Simulation summary

FePdSb₄ in No. 14 by MACE-MPA-0 (machine-learned potential) => formation energy -0.13 eV per atom
BaSn₂O₃ in No. 63 by DFT (r2SCAN) => formation energy -1.99 eV per atom
Sc3ZnN in Imma by MS0 => formation energy -1.05 eV per atom
RuPb2 in I4/mcm by DFT-PBEsol => formation energy 0.25 eV per atom
ZrW₂MoSe₈ in No. 25 by r²SCAN+D3(BJ) => formation energy -0.78 eV per atom
VMn₂Zn in No. 123 by SevenNet-l3i5 (machine-learned potential) (remark: doubtful: it relaxed to a cell whose proportions differ from the given one's by over 8%) => formation energy -0.11 eV per atom
SrCaAg4Ge2S8 in P222 by DFT (r2SCAN) => formation energy -0.86 eV per atom
SrAu₂Sn₂ in No. 11 by DFT-PBEsol => formation energy -0.59 eV per atom
RhPCl2 in P3m1, sheet, 1 layer by r²SCAN+D3(BJ) => formation energy -0.92 eV per atom
InAlTeS₂ in No. 8 by rVV10 => formation energy -0.69 eV per atom
Pd₂Au₇ in No. 162 by PET-OMAD-S (machine-learned potential) => formation energy -0.06 eV per atom
In2PAs in Pmc21 by DFT-PBEsol => formation energy -0.19 eV per atom